DFT-r2SCAN gives NbW5Mo2 in I4/mmm a volume-normalised absorption cross-section of a small spherical particle in water over 400–700 nm of 10 μm²/μm³ and a volume-normalised absorption cross-section of a small spherical particle in water over 700–1350 nm of 4.4 μm²/μm³.